Q: What does ωB97M-V//ωB97X-D3(BJ) give for the electron-attachment-induced fragmentation of vapor-phase RuH2 into RuH⁻ and neutral H (remark: not checked against measurements; spin-contaminated)?
A: The thermodynamic energy threshold E_thr at 0 K is 1.96 eV.

Task: estimate the PBE0-D3(BJ)//ωB97X-D3(BJ) result for the gas-phase dissociative electron attachment e⁻ + GaMeBr → GaBr + CH3⁻ (remark: not checked against measurements).
Answer: thermodynamic energy threshold E_thr at 0 K 1.00 eV

Q: What does PBE0-D3(BJ)//ωB97X-D3(BJ) give for electron-impact ion-pair formation from gas-phase AlH2(OSiH3) giving AlH(OSiH3)⁺ and H⁻ (remark: not checked against measurements)?
A: The thermodynamic energy threshold E_thr at 0 K is 9.89 eV.

Task: estimate the B2GP-PLYP-D3(BJ)//ωB97X-D3(BJ) result for the gas-phase dissociative electron attachment e⁻ + Sn(OtBu)2 → Sn(OtBu) + OtBu⁻ (remark: not checked against measurements).
Answer: thermodynamic energy threshold E_thr at 0 K 1.85 eV

Q: What does ωB97M-V//ωB97X-D3(BJ) give for the electron-attachment-induced fragmentation of vapor-phase TiH2Cl2 into TiH2Cl⁻ and neutral Cl (remark: not checked against measurements; unsure, as CCSD(T) disagrees)?
A: The thermodynamic energy threshold E_thr at 0 K is 2.61 eV.

Q: What does CCSD(T)//ωB97X-D3(BJ) give for the gas-phase dissociative electron attachment e⁻ + ZrEtCl3 → ZrCl3 + C2H5⁻ (remark: not checked against measurements)?
A: The thermodynamic energy threshold E_thr at 0 K is 3.07 eV.

Task: estimate the B2GP-PLYP-D3(BJ)//ωB97X-D3(BJ) result for the reaction Ir(CO)3(NO)(g) + e⁻ → Ir(CO)2(NO)(g) + CO⁺(g) + 2e⁻ (remark: not checked against measurements).
Answer: thermodynamic energy threshold E_thr at 0 K 15.77 eV

Task: estimate the r2SCAN-D4//ωB97X-D3(BJ) result for the GeCl3 + rearranged NiPr2⁺ + 2e⁻ channel in the electron ionization of gas-phase GeCl3(NiPr2) (remark: not checked against measurements).
Answer: thermodynamic energy threshold E_thr at 0 K 7.94 eV

Task: estimate the ωB97M-V//ωB97X-D3(BJ) result for the gas-phase dissociative ionization e⁻ + GaF3(NHMe2) → GaF3⁺ + HNMe2 + 2 e⁻ (remark: not checked against measurements).
Answer: thermodynamic energy threshold E_thr at 0 K 15.65 eV

Q: What does r2SCAN-D4//ωB97X-D3(BJ) give for the electron-attachment-induced fragmentation of vapor-phase TaH2F2 into TaH2F⁻ and neutral F (remark: not checked against measurements; a ground state's spin is unsure)?
A: The thermodynamic energy threshold E_thr at 0 K is 5.97 eV.

Task: estimate the ωB97M-V//ωB97X-D3(BJ) result for the gas-phase ion-pair formation e⁻ + BCl3(NHMe2) → BCl2(NHMe2)⁺ + Cl⁻ + e⁻ (remark: not checked against measurements).
Answer: thermodynamic energy threshold E_thr at 0 K 6.60 eV

Task: estimate the PBE0-D3(BJ)//ωB97X-D3(BJ) result for the gas-phase dissociative ionization e⁻ + FeCpEt(CO) → FeEt(CO)⁺ (rearranged) + Cp + 2 e⁻ (remark: not checked against measurements; a ground state's spin is unsure).
Answer: thermodynamic energy threshold E_thr at 0 K 10.00 eV

Q: What does B2GP-PLYP-D3(BJ)//ωB97X-D3(BJ) give for the gas-phase dissociative ionization e⁻ + AlCl(NH2)2 → Al(NH2)2 + Cl⁺ + 2 e⁻ (remark: not checked against measurements)?
A: The thermodynamic energy threshold E_thr at 0 K is 18.08 eV.

Task: estimate the ωB97M-V//ωB97X-D3(BJ) result for Br⁺ fragment ion production via e⁻ + SiHF2Br → SiHF2 + Br⁺ + 2e⁻ in the gas phase (remark: not checked against measurements).
Answer: thermodynamic energy threshold E_thr at 0 K 15.92 eV

Task: estimate the ωB97M-V//ωB97X-D3(BJ) result for the gas-phase ion-pair formation e⁻ + ReCl3 → ReCl2⁺ + Cl⁻ + e⁻ (remark: not checked against measurements).
Answer: thermodynamic energy threshold E_thr at 0 K 8.62 eV

Q: What does ωB97M-V//ωB97X-D3(BJ) give for the gas-phase ion-pair formation e⁻ + Si(CH2SiMe3)(OMe)3 → Si(CH2SiMe3)(OMe)2⁺ + OCH3⁻ + e⁻ (remark: not checked against measurements)?
A: The thermodynamic energy threshold E_thr at 0 K is 9.22 eV.

Q: What does B2GP-PLYP-D3(BJ)//ωB97X-D3(BJ) give for e + Co(CO)2(NO)(PH3) → NO + Co(CO)2(PH3)+ + 2e (dissociative ionization, gas phase) (remark: not checked against measurements)?
A: The thermodynamic energy threshold E_thr at 0 K is 8.19 eV.

Task: estimate the B2GP-PLYP-D3(BJ)//ωB97X-D3(BJ) result for dissociative electron capture by gaseous GaH3(NH3) to form the GaH3⁻ anion and neutral NH3 (remark: not checked against measurements).
Answer: thermodynamic energy threshold E_thr at 0 K 0.61 eV

Task: estimate the PBE0-D3(BJ)//ωB97X-D3(BJ) result for the gas-phase dissociative electron attachment e⁻ + SnMe2(NH2) → SnMe2 + NH2⁻ (remark: not checked against measurements).
Answer: thermodynamic energy threshold E_thr at 0 K 1.58 eV

Q: What does ωB97M-V//ωB97X-D3(BJ) give for the gas-phase dissociative ionization e⁻ + SiMe3(OAc) → SiMe2(OAc)⁺ + CH3 + 2 e⁻ (remark: not checked against measurements)?
A: The thermodynamic energy threshold E_thr at 0 K is 9.13 eV.

Task: estimate the CCSD(T)//ωB97X-D3(BJ) result for the gas-phase ion-pair formation e⁻ + NClBr2 → NClBr⁺ + Br⁻ + e⁻ (remark: not checked against measurements).
Answer: thermodynamic energy threshold E_thr at 0 K 7.60 eV

Task: estimate the ωB97M-V//ωB97X-D3(BJ) result for the gas-phase dissociative electron attachment e⁻ + TiOCl → TiO + Cl⁻ (remark: not checked against measurements).
Answer: thermodynamic energy threshold E_thr at 0 K 1.11 eV

Task: estimate the r2SCAN-D4//ωB97X-D3(BJ) result for electron-impact dissociative attachment of MnOF gas forming MnO and F⁻ (remark: not checked against measurements).
Answer: thermodynamic energy threshold E_thr at 0 K 1.34 eV

Q: What does r2SCAN-D4//ωB97X-D3(BJ) give for the gas-phase ion-pair formation e⁻ + ZrCp2Cl2 → ZrCpCl2⁺ + Cp⁻ + e⁻ (remark: not checked against measurements)?
A: The thermodynamic energy threshold E_thr at 0 K is 8.74 eV.